monoclinic hafnium dioxide (#14), N_O-Sn_Hf, charge +2, at a 3-fold site of O, C1 symmetry, local vibrational mode: the only one, mainly a stretch of O-N / RPBE at r2SCAN's lattice (remark: its lab check passed, but had no case like this) / harmonic wavenumber 956 cm-1
SiO2(101) (α-cristobalite, 4.9 single silanols/nm²), band of the Si-O stretch of O bonded to Hf and Si (mixed with the Hf-O stretch of O bonded to Hf and Si; one mode per cell) at the reacting site after the step Hf-O-H* + TiCl4 → Hf-O-TiCl3* + HCl (earlier: HfCl4 binds at O-H and loses Cl as HCl, then H2O replaces the grafted group's Cl with OH, releasing HCl (three times)), 1.6 nm² surface cell / DFT-PBEsol (remark: such values missed their lab check in r2SCAN+rVV10; the product may have lower forms) / harmonic wavenumber 1011 cm-1
alpha-aluminium oxide, Hf_Al-O_i, charge -1, C1 symmetry, local vibrational mode: the highest of 3 / RPBE at r2SCAN's lattice (remark: its lab check passed, but had no case like this) / harmonic wavenumber (80-site cell, one k-point) 973 cm-1
β-Si3N4(0001) functionalized with NH2 at 6.0/nm² and NH at 6.0/nm², band of the rock of NH2 bonded to Hf and Si (mixed with the Si-N stretch of NH2 bonded to Hf and Si; one mode per cell) at the reacting site before the step N-HfCl2(NH2)* + NH3 → N-HfCl(NH2)2* + HCl (earlier: HfCl4 binds at N-H and loses Cl as HCl, then NH3 replaces the grafted group's Cl with NH2, releasing HCl), 1.5 nm² surface cell / r2SCAN+rVV10 (remark: such values missed their lab check in r2SCAN+rVV10) / harmonic wavenumber 838 cm-1
bare Mo(110), band of the umbrella of CH3 bonded to C (mixed with the antisymmetric deformation of CH3 bonded to C; the lower in wavenumber of 2 such; 2 modes per cell) at the reacting site after the step ZnEt2 → ZnEt* + Et*, 1.1 nm² cell / rev-vdW-DF2 (remark: such values missed their lab check in r2SCAN+rVV10; the product may have lower forms) / harmonic wavenumber (intensity-weighted mean) 1361 cm-1
otherwise H-passivated (111) surface of Si, band of the bend of SiH bonded to three Si (4 modes per cell) at the reacting site after the step SiHCl3(g) → SiHCl2* + Cl* (at two neighbouring top atoms (bare Si and bare Si)), 1.2 nm² surface cell / r2SCAN+rVV10 (remark: the product may have lower forms) / harmonic wavenumber (intensity-weighted mean) 626 cm-1 / harmonic wavenumber with D in place of H 466 cm-1